Calculated properties

| Crystal | Space group | Case | Functional | Remark | Result |
|---|---|---|---|---|---|
| splitting of chemisorbed Ir(CO) into a iridium adatom and adsorbed CO on Ir(111) | - | - | harmonic transition-state theory on RPBE//rev-vdW-DF2 | - | log10(kf/s⁻¹) at 200 °C 4.7; log10(kf/s⁻¹) at 300 °C 6.0; log10(kf/s⁻¹) at 400 °C 7.0; log10(k_rev/s⁻¹) at 300 °C, per site at unit coverages 8.7 |
| Ru(0001) + 5.3 O/nm² (adsorbed on the bare surface) | - | reaction O(g) → O(surface), 0.76 nm² cell | r2SCAN+rVV10 | this method missed its lab check | average ΔE of reaction over the coverage range from zero to the present coverage -5.93 eV |
| solid Sn(tBu)Cl3 | - | molecular crystal, space group P21/m, 2 formula units per primitive cell | r2SCAN-D4//rev-vdW-DF2 | the same calculation in rev-vdW-DF2 missed its lab check on differences between like compounds; melting and decomposition are ignored; this method overstates metal-organics' vapor pressures, on average over tenfold | base-10 logarithm of the vapor pressure in Pa at 25 °C 2.4; base-10 logarithm of the vapor pressure in Pa at 75 °C 4.2; base-10 logarithm of the vapor pressure in Pa at 125 °C 5.5; temperature giving 1 Torr saturation vapor pressure over the solid 292 K |
| Ir5 cluster on Ti(0001) | - | lowest form found, unreacted with the surface | PBEsol | the same calculation in r2SCAN+rVV10 missed its lab check; includes a change of the slab's own moment; a larger cell may hold a lower, longer shape; the program warned about an electronic state; the slab's magnetism may be an artefact | Eb/n relative to isolated adatoms (positive = attractive) -0.07 eV; E_detach (one atom to an isolated adatom) -0.07 eV |
| aqueous-phase complexation of [PtCl5(H2O)]⁻ with Cl⁻ yielding [PtCl6]²⁻ and H2O | - | - | r2SCAN-D4/SMD//B3LYP-D4 with no outer waters | the same calculation in ωB97M-V/SMD missed its lab check; the method's mean absolute error on like measurements is 8.8 log units | binding constant expressed as log10 K at 25 °C 9.0 |
| an isolated pair of neutral V and Co atoms | - | lowest electronic state found, positive if the Co end is positive | scalar-relativistic r2SCAN | - | μ at 1.1 Å separation -1.07 D; μ at 1.2 Å separation -1.43 D; μ at 1.3 Å separation -1.59 D; μ at 1.4 Å separation -1.67 D; μ at 1.5 Å separation -1.68 D; μ at 1.6 Å separation -1.69 D |
| adsorbed methanol on the bare (111) surface of aluminum | - | coverage 0.91 per nm², intact | vdW-DF2 | the same calculation in r2SCAN+rVV10 missed its lab check | electronic adsorption energy ΔE_ads, exothermic negative -0.37 eV |
| p(2×1)-O/Mo(110) (0.5 ML, threefold hollow) | - | S atom (bonded to H and C, and to Mo of the surface; donating an H bond to O) of intact adsorbed MeSH, coverage 0.89 per nm² | r2SCAN+rVV10 | at best metastable, as a reacted form is lower | length of the S–H bond 1.35 angstrom; length of the S–C bond 1.81 angstrom; interatomic distance of the S-Mo bond (adsorbate to substrate) 2.58 angstrom; d(H···O) of the donated H-bond 2.21 angstrom; height along the surface normal, measured from the adsorbate-free slab's topmost heavy atom 1.4 angstrom |
| yttrium and scandium co-doped monoclinic HfO2 (P21/c) on 6.25% and 6.25% of cation sites respectively, with 3.12% of O sites vacant for charge compensation | - | stress-free, one quasi-random Hf28Y2Sc2O62 cell | r2SCAN+rVV10 | - | average clamped static dielectric constant 16.9; minimum principal value of the static relative permittivity tensor at fixed strain 14.6; middle principal static relative permittivity at fixed strain 17.3; largest principal static dielectric constant at fixed strain 18.8 |
| the gas-phase dissociative electron attachment e⁻ + GaFBr2 → GaBr2 + F⁻ | - | - | r2SCAN-D4//ωB97X-D3(BJ) | not checked against measurements | thermochemical threshold Eth(0 K) 1.76 eV |
| diamond cubic elemental silicon | Fd-3m, No. 227 | Se substitutional (Se(Si)), charge +1, spin 1/2, about Td symmetry, nucleus: Se with 4 Si at 2.51 to 2.54 Å, part of the defect, 2.51 Å from the atom with the most spin | DD-PBE0 on HSE06 geometries | the isotropic part lacks core polarization | Fermi contact hyperfine parameter a of ⁷⁷Se 1653 MHz; b(⁷⁷Se) in A∥ = a + 2b 0.00 MHz |
| Sc2RuIn | P4/mmm | (001) top surface, current along [100], single crystal with fully diffuse surfaces | r2SCAN + a Boltzmann size-effect model | not checked against measurements; its bulk resistivity comes from a calculation that missed its lab check | ρ(295 K) of a square wire, w = h = 5 nm 36.8 micro-ohm cm; ρ(295 K) of a square wire, w = h = 10 nm 28.3 micro-ohm cm; ρ(295 K) of a square wire, w = h = 20 nm 23.4 micro-ohm cm |
| (Gd, Ta)-codoped t-ZrO2 (P42/nmc) with dopants on 12.5% and 12.5% of cation sites, respectively | - | stress-free, one quasi-random Zr24Gd4Ta4O64 cell | r2SCAN+rVV10 | - | average effective coordination number of O 3.1; average bond length of O 2.139 angstrom |
| beta-gallium sesquioxide | C2/m, No. 12 | La atom occupying a Ga lattice site (La(Ga)), octahedral Ga site, neutral, 1e20 defects/cm³ | PBEsol (partly with r2SCAN force constants) + T-matrix and Boltzmann transport | the same calculation in r2SCAN missed its lab check | average phonon-defect scattering rate at 1.5 THz due to the mass difference only 0.64 ns⁻¹; average phonon-defect scattering rate at 2 THz due to the mass difference only 3.3 ns⁻¹; average phonon-defect scattering rate at 3 THz due to the mass difference only 35 ns⁻¹; average phonon-defect scattering rate at 4 THz due to the mass difference only 38 ns⁻¹; average phonon-defect scattering rate at 6 THz due to the mass difference only 15 ns⁻¹ |
| near-interface O vacancy in a-SiO2/β-Ga2O3(-201) | - | 1.0 Å into the β-Ga2O3 from interface 1, total charge 0, reaction: the O vacancy + H2 → 2 H on its cations | HISS | one path at one site in one model; a lower spin state wasn't relaxed; not checked against measurements | energy difference between final and initial states, E_f − Ei -4.34 eV |
| acetylacetone (enol) adsorbed on chlorinated rutile TiO2(110), with 2.6 terminal Cl and 2.6 bridging Cl per nm² | - | coverage 0.87 per nm², intact | r2SCAN+rVV10 | - | deformation energy of the surface 0.94 eV; E_def(adsorbate) 0.99 eV; adsorbate-surface interaction energy E_int at the adsorbed geometry -3.54 eV; nonlocal dispersion contribution to the adsorption energy -0.60 eV |